Within PBEsol, a neutral niobium vacancy defect (Vac_Nb) (site 3 of 3) in MoNb (Cmm2, No. 35) (24-atom cell, Nb-rich) is found to have a formation energy E_f of 3.67 eV.

An ultrathin sheet of Hf2S3Se4Sn2Te was studied in LDA (remark: doubtful: it includes the strain energy of another functional's geometry), where its E_mix (reference: HfSnS2Se2 and HfSnTe2Se2 sheets of the same type) equals 5.568 meV per atom.

AlGa3N8Sc4 (Cm, No. 8) was studied in WC, where its hole conductivity effective mass (directional harmonic mean) equals 0.617 m₀.

Within LDA, the (11-20) surface of CdZnS2 (R3m) (5.9 Å film) is found to have a CBM depth below vacuum of 4.23 eV.

Within PET-MAD-S 1.6 (machine-learned potential), As2Se3Y4 (P-6m2, No. 187) is found to have an average volume per atom of 28.0 Å3/atom.

Within PBEsol, CN2Nb3 (Amm2, No. 38) is found to have an average volume per atom of 11.5 Å3/atom.

Within rev-vdW-DF2, an ultrathin sheet of In2SSe (Pm, No. 6) (2 layers) is found to have a CBM depth below vacuum of 4.94 eV.

Zn substituting for Al (site 3 of 4) in InAl4P3As2 (Imm2) (1 in 12) was studied in r2SCAN, where its ΔE_sub equals 1.62 eV.

AgCl2Cu(11-20) surface (P3m1, No. 156) (5.9 Å film) was studied in PBE, where its IP equals 5.56 eV.

A neutral Ni vacancy in LaNi2Ge2 (I4/mmm) (25-atom cell) was studied in PBEsol (remark: doubtful: the average over energy may be far from the value at the Fermi level itself, and can even change the other way), where its DOS within ~0.4 eV of E_F equals 0.750 states/eV per atom.

Experiment gives bulk F2Pb (cubic, Fm-3m) a band gap of 5.0 eV. cotunnite-type F2Pb(0 1 0) surface (9.6 Å film) was studied in r2SCAN, where its calculated direct gap E_g,dir equals 4.739 eV.

Mg3O7Zn4 (R3m, No. 160) was studied in HSE06@PBE, where its calculated largest gap near E_F equals 2.925 eV and its calculated E_LUMO − E_HOMO equals 2.925 eV.